## rhombohedral V2Zn3MgO8 (R-3m, #166)
MACE-MPA-0 (machine-learned potential) results
mean atomic volume: 11.0 Å³ per atom

## cubic ZnAgPtSc (F-43m, #216)
r²SCAN+rVV10+SOC results
mean atomic volume: 16.3 Å³ per atom